Calculated properties

| compound | space group | case | functional | electronic density of states near the Fermi level (within about 0.4 eV) [states/eV per atom] |
|---|---|---|---|---|
| monoclinic NaTi5Se8 | C2/m | - | r2SCAN+SOC | 0.668 |
| cubic TiNbWAl | F-43m | neutral W on the Nb site, 32-atom cell | r²SCAN | 0.699 |
| C15 TaV2 | Fd-3m | Hf substitutional on Ta, 1 in 8 | r²SCAN | 1.460 |
| Hf2CSe | R3m | - | GGA-PBEsol | 0.166 |